Calculations on Al substituting for Cu at the Σ5 (310)[001] symmetric tilt grain boundary in θ-CuAl2 (1.1 at/nm² of solute) with DFT (r2SCAN) (remark: not checked against measurements; may include another fault beside the boundary; the solute's site lies off the boundary plane) yield a segregation energy from the same sort of site in bulk CuAl2 (negative if bound) (most stable site) of -0.03 eV.